Simulation summary

Calculations on Cd4SbAsBr2 (I-4) with PET-OMat-S (machine-learned potential) yield a G_VRH of 7.29 GPa, a VRH-averaged elastic modulus E of 19.90 GPa, an elastic constant C11 of 28.62 GPa, an elastic constant C12 of 20.96 GPa, an elastic constant C13 of 20.95 GPa and an elastic constant C33 of 38.57 GPa.
With MACE-MPA-0+D3(BJ) (machine-learned potential), we obtain for ScLu3S3O4 (Amm2) a G_VRH of 47.33 GPa, a VRH-averaged elastic modulus E of 123.5 GPa, a highest Γ-point phonon frequency of the simulation cell of 529.3 cm-1, a ΔH_mix relative to Lu4S3O4 (Amm2) and Sc4S3O4 (Amm2) of -2.788 meV per atom, a ν_VRH of 0.305 and a longitudinal sound speed in the polycrystalline material of 4.815 km s⁻¹.
With EAM (force field), we obtain for Ag2Ni (I4/mmm) a G_VRH of 38.75 GPa, a VRH-averaged elastic modulus E of 104.5 GPa, an elastic constant C11 of 176.9 GPa, an elastic constant C12 of 65.07 GPa, an elastic constant C13 of 101.2 GPa and an elastic constant C33 of 141.7 GPa.
With PET-MAD-S 1.6 (machine-learned potential), we obtain for Zn5Ga2Ag (I4/mmm) a G_VRH of 10.66 GPa, a VRH-averaged elastic modulus E of 30.60 GPa, a ν_VRH of 0.435, a longitudinal sound speed in the polycrystalline material of 3.447 km s⁻¹, a polycrystalline shear wave velocity of 1.171 km s⁻¹ and an elastic Debye temperature θD of 159.6 K.
Calculations on AgLi2AsS4 (I-42m) with PET-MAD-S 1.6 (machine-learned potential) yield a G_VRH of 14.54 GPa, a VRH-averaged elastic modulus E of 38.83 GPa, an elastic constant C11 of 54.78 GPa, an elastic constant C12 of 38.83 GPa, an elastic constant C13 of 32.10 GPa and an elastic constant C33 of 44.21 GPa.
Calculations on AlGa3As3Sb (Amm2) with GFN1-xTB (tight binding) yield a G_VRH of 25.74 GPa, a VRH-averaged elastic modulus E of 67.26 GPa, a ν_VRH of 0.306, an empirical Vickers hardness estimate of 3.887 GPa, a longitudinal sound speed in the polycrystalline material of 4.333 km s⁻¹ and a polycrystalline shear wave velocity of 2.290 km s⁻¹.
Calculations on MgHg4SSeTe3 (Cm) with PET-MAD-S 1.6+D3(BJ) (machine-learned potential) yield a G_VRH of 13.35 GPa, a VRH-averaged elastic modulus E of 36.40 GPa, a ν_VRH of 0.363, a longitudinal sound speed in the polycrystalline material of 2.958 km s⁻¹, a polycrystalline shear wave velocity of 1.373 km s⁻¹ and an elastic Debye temperature θD of 146.6 K.
With PET-MAD-S 1.6 (machine-learned potential), we obtain for LiClF6 (R-3) (remark: doubtful: it relaxed to a cell whose proportions differ from the given one's by over 8%) a G_VRH of 6.72 GPa, a VRH-averaged elastic modulus E of 17.18 GPa, an elastic constant C11 of 14.31 GPa, an elastic constant C12 of 5.38 GPa, an elastic constant C13 of 8.62 GPa and an elastic constant C33 of 70.99 GPa.
With SevenNet-0 (machine-learned potential), we obtain for Ti4Ta2CN2 (C2) a G_VRH of 86.21 GPa, a VRH-averaged elastic modulus E of 230.1 GPa, a ν_VRH of 0.335, a longitudinal sound speed in the polycrystalline material of 6.412 km s⁻¹, a polycrystalline shear wave velocity of 3.196 km s⁻¹ and an elastic Debye temperature θD of 454.4 K.
Calculations on AgCuB2S4 (I-4) with PET-OMAD-S (machine-learned potential) yield a G_VRH of 45.25 GPa, a VRH-averaged elastic modulus E of 119.5 GPa, a highest Γ-point phonon frequency of the simulation cell of 645.6 cm-1, a ΔH_mix relative to CuBS2 (I-42d) and AgBS2 (I-42d) of 28.30 meV per atom, a ν_VRH of 0.321 and a longitudinal sound speed in the polycrystalline material of 6.160 km s⁻¹.
Calculations on AuSr2As (R-3m) with PET-OMat-S (machine-learned potential) yield a G_VRH of 17.67 GPa, a VRH-averaged elastic modulus E of 43.94 GPa, an elastic constant C11 of 61.39 GPa, an elastic constant C12 of 23.77 GPa, an elastic constant C13 of 18.74 GPa and an elastic constant C33 of 30.03 GPa.
With PET-OMAD-S (machine-learned potential), we obtain for SnCuGe (F-43m) a G_VRH of 9.61 GPa, a VRH-averaged elastic modulus E of 27.67 GPa, an elastic constant C11 of 112.4 GPa, an elastic constant C12 of 58.60 GPa, an elastic constant C44 of 4.00 GPa and a ν_VRH of 0.440.
With DFT-PBEsol, we obtain for K2LiOCl (P4/mmm) a G_VRH of 19.07 GPa, a VRH-averaged elastic modulus E of 47.38 GPa, an elastic constant C11 of 62.45 GPa, an elastic constant C12 of 13.31 GPa and an elastic constant C13 of 10.05 GPa.
With PET-OMAD-S (machine-learned potential), we obtain for CuRh2Ge (Fm-3m) a G_VRH of 68.60 GPa, a VRH-averaged elastic modulus E of 185.4 GPa, an elastic constant C11 of 263.3 GPa, an elastic constant C12 of 180.1 GPa, an elastic constant C44 of 95.91 GPa and a ν_VRH of 0.351.
Calculations on Mg3BN3 (P4/mmm) with DFT-PBEsol yield a G_VRH of 53.26 GPa, a VRH-averaged elastic modulus E of 139.1 GPa, an elastic constant C11 of 278.6 GPa, an elastic constant C12 of 22.27 GPa and an elastic constant C13 of 51.81 GPa.
With PET-OMAD-S (machine-learned potential), we obtain for AgPtPd3Sr (R3m) a G_VRH of 47.15 GPa, a VRH-averaged elastic modulus E of 125.6 GPa, a highest Γ-point phonon frequency of the simulation cell of 268.5 cm-1, a ΔH_mix relative to SrPd4Ag (F-43m) and SrPt4Ag (F-43m) of -3.593 meV per atom, a ν_VRH of 0.332 and a longitudinal sound speed in the polycrystalline material of 4.130 km s⁻¹.
With MACE-MPA-0 (machine-learned potential), we obtain for Al2CoMn2Fe (I4/mmm) a G_VRH of 76.93 GPa, a VRH-averaged elastic modulus E of 194.9 GPa, a highest Γ-point phonon frequency of the simulation cell of 334.7 cm-1, a ΔH_mix relative to FeCo3Al2 (P4/mmm) and FeMn3Al2 (P4/mmm) of 40.26 meV per atom, a ν_VRH of 0.266 and a longitudinal sound speed in the polycrystalline material of 6.176 km s⁻¹.
With DFT-r2SCAN, we obtain for Ga2InAg3O6 (C2/m) a G_VRH of 43.19 GPa, a VRH-averaged elastic modulus E of 118.0 GPa, a highest Γ-point phonon frequency of the simulation cell of 651.9 cm-1, a ΔH_mix relative to AgInO2 (R-3m) and AgGaO2 (R-3m) of 14.55 meV per atom, a ν_VRH of 0.366 and a longitudinal sound speed in the polycrystalline material of 5.316 km s⁻¹.
With MACE-MPA-0 (machine-learned potential), we obtain for Ga3AlMg2O8 (R-3m) a G_VRH of 77.35 GPa, a VRH-averaged elastic modulus E of 200.6 GPa, an elastic constant C11 of 293.2 GPa, an elastic constant C12 of 116.8 GPa, an elastic constant C13 of 88.29 GPa and an elastic constant C33 of 305.6 GPa.
Calculations on Rh2FeTi3 (P4/mmm) with DFT-PBEsol yield a G_VRH of 66.47 GPa, a VRH-averaged elastic modulus E of 180.3 GPa, an elastic constant C11 of 336.2 GPa, an elastic constant C12 of 120.5 GPa, an elastic constant C13 of 174.8 GPa and an elastic constant C33 of 269.3 GPa.
With optB86b-vdW, we obtain for MgY3N (Pm-3m) a G_VRH of 49.68 GPa, a VRH-averaged elastic modulus E of 122.5 GPa, an elastic constant C11 of 134.9 GPa, an elastic constant C12 of 46.92 GPa, an elastic constant C44 of 53.88 GPa and a ν_VRH of 0.232.
Calculations on Ni4Li2AsP3 (Amm2) with PET-OMat-S (machine-learned potential) yield a G_VRH of 33.34 GPa, a VRH-averaged elastic modulus E of 91.05 GPa, a highest Γ-point phonon frequency of the simulation cell of 452.6 cm-1, a ΔH_mix relative to LiNi2P2 (I4/mmm) and LiNi2As2 (I4/mmm) of 6.285 meV per atom, a ν_VRH of 0.366 and a longitudinal sound speed in the polycrystalline material of 5.569 km s⁻¹.
Calculations on LiSrCuClF5 (P1) with SevenNet-0 (machine-learned potential) yield a G_VRH of 16.59 GPa, a VRH-averaged elastic modulus E of 44.19 GPa, a highest Γ-point phonon frequency of the simulation cell of 412.1 cm-1, a ΔH_mix relative to LiSrCuF6 (P312) and LiSrCuCl6 (P312) of -4.977 meV per atom, a ν_VRH of 0.332 and a longitudinal sound speed in the polycrystalline material of 4.286 km s⁻¹.
With SevenNet-0 (machine-learned potential), we obtain for Cu2Sr (P6/mmm) a G_VRH of 15.13 GPa, a VRH-averaged elastic modulus E of 41.04 GPa, an elastic constant C11 of 74.75 GPa, an elastic constant C12 of 51.41 GPa, an elastic constant C13 of 32.96 GPa and an elastic constant C33 of 56.54 GPa.